Calculations on Pt2SSe5Ta (space group P3m1, no. 156) (at 1 GPa) with r2SCAN+D3(BJ) yield a V/N of 21 Å³/atom.

Calculations on AgAl2S3I (space group Cm) with DFT (r2SCAN) yield a formation energy from the elements of -1.0 eV/atom.

Calculations on AsZn2 (space group P4/nmm, no. 129) with DFT (LDA) yield a density of states N(E) averaged over approximately E_F ± 0.2 eV of 0.324 states/eV per atom.

Calculations on double perovskite Ba2ScNbO6 (space group Fm-3m) with DFT (LDA) yield a V/N of 14 Å³/atom.

Calculations on Cs2SSb2Te3 (space group P1, no. 1) with DFT (r2SCAN) yield a frequency of the lowest Γ-point optical mode (negative values denote imaginary frequencies) of 20.08 1/cm, a one-third of the trace of the high-frequency dielectric tensor of 5.892 and a long-wavelength index of refraction (isotropic average) of 2.427.

With DFT (PBEsol), we obtain for Mg3O8Sn2Zn (space group P-3m1, no. 164) (remark: doubtful) a hole conductivity effective mass (directional harmonic mean) of 1.579 m₀.

With PET-OMAD-S (machine-learned potential), we obtain for IrCuZn4Si2 (space group P-6m2) a formation energy from the elements of -0.2 eV/atom.

With DFT (PBEsol), we obtain for gamma′-AlNi3 (space group Pm-3m, no. 221) (+1.6% biaxial strain in the (001) plane) a frequency of the lowest Γ-point optical mode (negative values denote imaginary frequencies) of 201.0 1/cm.